Calculated properties

An Al atom (bonded to 7 Ti at 2.64 to 2.84 Å, 1 Al at 2.83 Å and 1 Hf at 3.12 Å; bonded to the added Al; in the electrode's outer plane) at Al on Ti's site (in the electrode's outer plane) in a stack of amorphous HfO2 capacitor with Ti3AlC(001) electrodes was studied in LAK ΔSCF on r2SCAN geometries (remark: atoms' shifts narrowly missed their lab check; one small model of the interface; the stack's own moments are left out), where its core-level Al 2p binding energy (from the Fermi level, calibrated to one measured line) equals 71.69 eV.